Calculated properties

1. amorphous In-Ga-Zn oxide (In:Ga:Zn = 2:1:1), metal atom (of those within 4 Å) whose 1s level changes most at interstitial H (charge +1): r²SCAN (remark: such values missed their lab check, which had only other elements; a learned potential made the glass; some sites include a lasting rearrangement of the glass) mean absolute nuclear quadrupole coupling constant C_Q of indium-115 across 19 sites where that atom is indium 245 MHz, minimum magnitude of the ¹¹⁵In quadrupolar coupling constant C_Q over 19 In sites 118 MHz, largest ¹¹⁵In NMR quadrupolar coupling magnitude C_Q among 19 sites where the atom in question is indium 366 MHz, site-to-site variation in the absolute ¹¹⁵In quadrupole coupling constant C_Q (1σ, 19 indium sites) 76 MHz, average absolute ¹¹⁵In quadrupole coupling constant C_Q for the 11 sites where In is bonded to 5 O 248 MHz
2. amorphous In-Ga-Zn oxide (In:Ga:Zn = 1:1:4), metal with a share of the trapped electrons at interstitial H (charge -1; with two electrons trapped on metals): r²SCAN (remark: such values missed their lab check, which had only other elements; a learned potential made the glass; some sites may ionize in a larger cell; some sites aren't minima in HSE06; some sites include a lasting rearrangement of the glass; most sites are probably less stable than at charge +1) average absolute ¹¹⁵In quadrupole coupling constant C_Q for the 3 sites where In is bonded to 5 O 268 MHz
3. amorphous In-Ga-Zn-O (In:Ga:Zn = 2:1:2), metal atom (of those within 4 Å) whose 1s level changes most at an O vacancy (charge +2): LAK on r2SCAN geometries (remark: such values missed their lab check, which had only other elements; a learned potential made the glass; some sites include a lasting rearrangement of the glass) average absolute ¹¹⁵In quadrupole coupling constant C_Q for the 3 sites where In is bonded to 6 O 226 MHz